amorphous Si3N4 with 4.3 NH2 and 4.3 NH per nm², surface N atom (bonded to 2 H and Si, and to Hf of the adsorbate; 0.1 Å above the adsorbate-free surface's top heavy atom) beside intact adsorbed HfF4, coverage 0.86 per nm² / r2SCAN+rVV10 (remark: one small patch, and a learned potential made the glass; the surface is metastable, as it has a lower form) / d_N-H 1.02 Å / d_N-Si 1.78 Å / substrate–adsorbate bond distance d(N–Hf) 2.37 Å